Simulation summary

transition-state theory on ωB97M-V//r²SCAN+rVV10 run on β-Si3N4(0001) with 6.0 × 10^14 cm⁻² NH2 and 6.0 × 10^14 cm⁻² NH, etch step (*N)2TiF2 + HF(g) + H2O(g) → (*N)TiF3 + *NH + H2O(g) (HF breaking the Ti-N back bond, with H2O as the proton's relay; once the site has reacted with 1 HF; Ti in place of the reacting Si atom; the site also has a dative bond to *NH2), 1.50 nm^2 surface supercell (remark: r2SCAN+rVV10 missed its lab check on barriers) finished: log10 k (k in s⁻¹) at 25 °C, starting from the adsorbed state = -2.1, log10 k (k in s⁻¹) at 250 °C, starting from the adsorbed state = 3.7, log10 k (k in s⁻¹) at 600 °C, starting from the adsorbed state = 6.8
transition-state theory on r²SCAN+rVV10 run on otherwise clean GaAs(110) surface, reaction SiH3* → SiH2* + H* (decomposition of an adsorbed fragment; the group's H moves to a surface Ga atom that is two bonds from its site, and its Si atom bonds to a surface As atom that is three or more bonds from its site) at two bonded surface atoms (Ga-SiH3 and As-H), periodic surface cell, 1.35 nm² (remark: this method missed its lab check on barriers) finished: log10(k/s⁻¹) at 400 °C = 4.3, log10(k/s⁻¹) at 550 °C = 5.7, log10(k/s⁻¹) at 700 °C = 6.6
transition-state theory on HSE06-D3(BJ)//r²SCAN+rVV10 run on otherwise clean AlSb(110) surface, reaction H* + H* → H2(g) (recombinative desorption) at two top atoms that face each other across a trough (Al-H and Sb-H), periodic surface cell, 1.61 nm² (remark: r2SCAN+rVV10 missed its lab check on barriers) finished: log10(k/s⁻¹) at 400 °C = 8.0, log10(k/s⁻¹) at 550 °C = 8.9, log10(k/s⁻¹) at 700 °C = 9.5
transition-state theory on rev-vdW-DF2//r²SCAN+rVV10 run on hydroxylated α-Al2O3(0001), with 15.3 bridging OH per nm², reaction O-Al(NMe2)2* + H2O → O-Al(NMe2)(OH)* + HNMe2 (co-reactant's ligand exchange; following O-H* + Al(NMe2)3 → O-Al(NMe2)2* + HNMe2; the grafted Al is bonded to one O and one OH of the surface), 1.37 nm² cell (remark: r2SCAN+rVV10 missed its lab check on barriers) finished: log10(k/s⁻¹) for barrier crossing from an intermediate at 100 °C = 7.6, log10(k/s⁻¹) for barrier crossing from an intermediate at 200 °C = 8.5, log10(k/s⁻¹) for barrier crossing from an intermediate at 300 °C = 9.2, log10(k/s⁻¹) for barrier crossing from an intermediate at 400 °C = 9.6
transition-state theory on HSE06-D3(BJ)//r²SCAN+rVV10 with a ωB97M-V cluster correction run on H/Si0.5Ge0.5(100)-(2×1) at a coverage of one H on each dimer atom, etch step (*Ge)(*Si)GeF2 + HF(g) + H2O(g) → (*Si)GeF3 + *GeH + H2O(g) (HF breaking the Ge-Ge back bond, with H2O as the proton's relay; once the site has reacted with 1 HF), Ge with initial-state bonds to F at 1.75 and 1.77 Å, to Si at 2.39 Å and to Ge at 2.42 Å, 2.42 Å bond cleaving, in a 1.22 nm² cell (remark: r2SCAN+rVV10 missed its lab check on barriers; one random arrangement of the alloy) finished: log₁₀ of the surface reaction rate constant k (s⁻¹) from the adsorbed state at 25 °C = -19.6, log₁₀ of the surface reaction rate constant k (s⁻¹) from the adsorbed state at 250 °C = -6.1, log₁₀ of the surface reaction rate constant k (s⁻¹) from the adsorbed state at 600 °C = 1.1
transition-state theory on RPBE//r²SCAN+rVV10 run on α-quartz SiO2(0001) with 9.7 geminal OH groups per nm², etch step (*O)2SiF(OH) + HF(g) + NH3(g) → (*O)SiF2(OH) + *OH + NH3(g) (HF breaking the Si-O back bond, with NH3 as the proton's relay), 1.44 nm^2 surface supercell (remark: r2SCAN+rVV10 missed its lab check on barriers; this method's largest rise lies between other states) finished: log10 k (k in s⁻¹) at 25 °C, starting from the adsorbed state = -13.2, log10 k (k in s⁻¹) at 250 °C, starting from the adsorbed state = -2.1, log10 k (k in s⁻¹) at 600 °C, starting from the adsorbed state = 3.8
transition-state theory on RPBE//r²SCAN+rVV10 run on otherwise clean Ge(001)-(2×1) surface, reaction AsH* → As* + H* (decomposition of an adsorbed fragment; the group's H moves to a surface Ge atom that is two bonds from its site) bridging the two atoms of one dimer (Ge and Ge), periodic surface cell, 2.56 nm² (remark: r2SCAN+rVV10 missed its lab check on barriers) finished: log10(k/s⁻¹) at 300 °C = 3.9, log10(k/s⁻¹) at 400 °C = 5.2, log10(k/s⁻¹) at 500 °C = 6.2
transition-state theory on HSE06-D3(BJ)//r²SCAN+rVV10 run on fluorinated cubic bixbyite Y2O3(111) with F density 9.3 nm⁻², etch step *YF3 + *O + HF(g) + HF(g) → *YF3-F + *O-H + HF(g) (HF splitting its H-F bond over YF3 and O, with a second HF as the proton's relay), supercell cross-section 1.94 nm² (remark: not checked against measurements; the products lie above the transition state; the surface has many forms, and lower ones may exist) finished: log₁₀ of the surface reaction rate constant k (s⁻¹) from the adsorbed state at 25 °C = -3.8, log₁₀ of the surface reaction rate constant k (s⁻¹) from the adsorbed state at 250 °C = 3.5, log₁₀ of the surface reaction rate constant k (s⁻¹) from the adsorbed state at 600 °C = 7.4
transition-state theory on ωB97M-V//r²SCAN+rVV10 run on hydroxylated wurtzite ZnO(0001), OH_br density = 5.6 nm⁻² (br = bridging), reaction O-Sn(OMe)3* + H2O → O-Sn(OH)(OMe)2* + MeOH (co-reactant's ligand exchange; following O-H* + Sn(OMe)4 → O-Sn(OMe)3* + MeOH; the grafted Sn is bonded to one O and one OH of the surface), periodic surface cell, 1.08 nm² (remark: r2SCAN+rVV10 missed its lab check on barriers; a higher saddle may lie on the way; the barrier may be largely the molecule's release from another site; the polar slab has an unscreened field; the products lie above the transition state) finished: log10 k (s⁻¹) for barrier crossing from the adsorbed state, 400 °C = 7.6
transition-state theory on r²SCAN+rVV10 run on otherwise clean GaN(10-10) surface with a lone Sc atom in the nearest same-kind top site that isn't bonded to the site, reaction CH3* + H* → CH4(g) (recombinative desorption) at two bonded surface atoms (Ga-CH3 and N-H), periodic surface cell, 1.32 nm² (remark: this method missed its lab check on barriers) finished: log10(k/s⁻¹) at 700 °C = 1.2, log10(k/s⁻¹) at 900 °C = 3.2, log10(k/s⁻¹) at 1100 °C = 4.7
transition-state theory on rev-vdW-DF2//r²SCAN+rVV10 run on hydroxylated monoclinic HfO2(-111) surface bearing 2.3 terminal OH, 2.3 bridging OH and 2.3 H2O per nm², reaction O-H* + Hf(NEtMe)4 → O-Hf(NEtMe)3* + HNEtMe (first ligand exchange), slab area 1.31 nm² per cell (remark: r2SCAN+rVV10 missed its lab check on barriers; other bonds change too; the products lie above the transition state) finished: log10 k for the surface reaction of the adsorbed reactant (k in s⁻¹, 100 °C) = 11.9, log10 k for the surface reaction of the adsorbed reactant (k in s⁻¹, 200 °C) = 12.0, log10 k for the surface reaction of the adsorbed reactant (k in s⁻¹, 300 °C) = 12.1, log10 k for the surface reaction of the adsorbed reactant (k in s⁻¹, 400 °C) = 12.2
transition-state theory on RPBE//r²SCAN+rVV10 run on bare hexagonal La2O3(0001), etch step *OH + *OH → *O + H2O(g) (H2O forming from OH and a neighbouring OH; once the site has reacted with 2 HBr), supercell cross-section 1.20 nm² (remark: not checked against measurements; the initial surface may have a lower form) finished: log10 of the barrier-crossing rate constant in s⁻¹ at 25 °C = -7.5, log10 of the barrier-crossing rate constant in s⁻¹ at 250 °C = 1.1, log10 of the barrier-crossing rate constant in s⁻¹ at 600 °C = 5.5
transition-state theory on RPBE//r²SCAN+rVV10 run on AlN(10-10) with all top-layer Al and N atoms singly terminated by NH2 and H, respectively, etch step *Al + *NH2 + HCl(g) + H2O(g) → *Al-Cl + H2O(g) + NH3(g) (HCl turning NH2 into NH3, with H2O as the proton's relay), supercell cross-section 0.93 nm² (remark: not checked against measurements; a higher saddle may lie on the way; the saddle covers only a later part of the step) finished: log10 rate constant for passage from the start of the path through the transition state (s⁻¹, T = 25 °C) = -8.7, log10 rate constant for passage from the start of the path through the transition state (s⁻¹, T = 250 °C) = 0.6, log10 rate constant for passage from the start of the path through the transition state (s⁻¹, T = 600 °C) = 5.7
transition-state theory on rev-vdW-DF2//r²SCAN+rVV10 run on otherwise clean InP(111)A with the 2×2 reconstruction, reaction H* + H* → H2(g) (recombinative desorption) at two bonded surface atoms (In-H and P-H), periodic surface cell, 1.80 nm² (remark: r2SCAN+rVV10 missed its lab check on barriers; a higher saddle may lie on the way) finished: log10(k/s⁻¹) at 400 °C = 2.8, log10(k/s⁻¹) at 550 °C = 4.7, log10(k/s⁻¹) at 700 °C = 6.0
transition-state theory on RPBE//r²SCAN+rVV10 run on HfF4(100) surface, ligand transfer F* + AlH(CH3)2 → H* + AlF(CH3)2, which hands H to a top Hf atom (originally bonded to 6 F), 1.52 nm^2 surface supercell (remark: r2SCAN+rVV10 missed its lab check on barriers; a higher saddle may lie on the way; a lower path may exist; the products lie above the transition state) finished: log10 k (k in s⁻¹) at 150 °C, starting from the adsorbed state = 6.5, log10 k (k in s⁻¹) at 250 °C, starting from the adsorbed state = 7.6, log10 k (k in s⁻¹) at 350 °C, starting from the adsorbed state = 8.4
transition-state theory on HSE06-D3(BJ)//r²SCAN+rVV10 run on diamond(001) (2×1), H-covered apart from the site, reaction SiH3* → SiH2* + H* (decomposition of an adsorbed fragment; the group's H moves to a surface C atom that is bonded to its site) at the two atoms of one dimer (C-SiH3 and bare C), periodic surface cell, 1.01 nm² (remark: r2SCAN+rVV10 missed its lab check on barriers) finished: log10(k/s⁻¹) at 700 °C = 8.1, log10(k/s⁻¹) at 900 °C = 8.9, log10(k/s⁻¹) at 1100 °C = 9.5
transition-state theory on HSE06-D3(BJ)//r²SCAN+rVV10 run on hydroxylated anatase-phase TiO2 (001), terminal OH site density 4.7 per nm², reaction O-H* + GaMe3 → O-GaMe2* + CH4 (first ligand exchange), periodic surface cell, 1.28 nm² (remark: r2SCAN+rVV10 missed its lab check on barriers) finished: log10 k (s⁻¹) for barrier crossing from the adsorbed state, 400 °C = 8.8
transition-state theory on rev-vdW-DF2//r²SCAN+rVV10 run on bare TiN(100), reaction AlMe2Cl → AlMeCl* + Me* (dissociative adsorption), 1.16 nm² cell (remark: r2SCAN+rVV10 missed its lab check on barriers; its electronic state is in doubt) finished: log10 k (s⁻¹) for barrier crossing from the adsorbed state, 100 °C = -11.1, log10 k (s⁻¹) for barrier crossing from the adsorbed state, 200 °C = -6.0, log10 k (s⁻¹) for barrier crossing from the adsorbed state, 300 °C = -2.6, log10 k (s⁻¹) for barrier crossing from the adsorbed state, 400 °C = -0.3
transition-state theory on HSE06-D3(BJ)//r²SCAN+rVV10 with a CCSD(T) cluster correction run on Si(111) surface with each topmost Si atom bonded to one H atom, etch step (*Si)GeCl3 + HF(g) + H2O(g) → *SiH + GeCl3F(g) + H2O(g) (HF breaking the last Ge-Si back bond, with H2O as the proton's relay), supercell cross-section 1.15 nm² (remark: r2SCAN+rVV10 missed its lab check on barriers) finished: log₁₀ of the surface reaction rate constant k (s⁻¹) from the adsorbed state at 25 °C = -40.9, log₁₀ of the surface reaction rate constant k (s⁻¹) from the adsorbed state at 250 °C = -18.9, log₁₀ of the surface reaction rate constant k (s⁻¹) from the adsorbed state at 600 °C = -7.1
transition-state theory on ωB97M-V//r²SCAN+rVV10 run on ZnF2(110) slab with one more ZnF2 unit, ligand transfer F* + SiCl2(CH3)2 → Cl* + SiFCl(CH3)2, which hands Cl to the added Zn atom (originally bonded to 5 F), 1.65 nm^2 surface supercell (remark: r2SCAN+rVV10 missed its lab check on barriers; the products lie above the transition state) finished: log10 k (k in s⁻¹) at 150 °C, starting from the adsorbed state = 9.4, log10 k (k in s⁻¹) at 250 °C, starting from the adsorbed state = 9.8, log10 k (k in s⁻¹) at 350 °C, starting from the adsorbed state = 10.1